Simulation summary

| crystal | space group | system | method | calculated band gap [eV] | measured |
|---|---|---|---|---|---|
| CsCl-type KH | Pm-3m | +1.2% biaxial strain in the (001) plane | HSE06 | 3.12 | - |
| Zn2AlNO2 | Cmc21, #36 | - | MS1 | 2.17 | - |
| TiNi3 | Pm-3m, #221 | on the lattice of TiRh3 | LDA | 0.00 | - |
| ordered InSe0.75S0.25 | R3m, #160 | +1% biaxial strain in the (0001) plane | HSE06+D3(BJ) | 1.05 | - |
| NaLiH4O2BrI | Pm, #6 | - | PBEsol+D3(BJ) | 4.08 | - |
| CsCuS | P63/mmc, #194 | - | PBEsol | 0.26 | - |
| wurtzite cadmium selenide | - | - | WC | 0.46 | band gap 1.8 eV (hexagonal) |
| ordered MgSe0.5Te0.5 | I-42d, #122 | at 4.5 GPa | vdW-DF | 2.87 | - |